Computed values

At the r²SCAN+rVV10 level, the removal of one surface atom as AlO(g) on Al(111) slab, initially bare, with O surface coverage of 14.5 atoms per square nanometre (cell area 0.83 nm²) (remark: not checked against measurements; an upper bound) shows an E_removal (easiest site found, any ligands from the surface) of 8.65 eV.

According to B2GP-PLYP-D3(BJ)//ωB97X-D3(BJ), I⁺ fragment ion production via e⁻ + TeHI → TeH + I⁺ + 2e⁻ in the gas phase (remark: not checked against measurements) has a thermochemical onset at 0 K of 11.82 eV.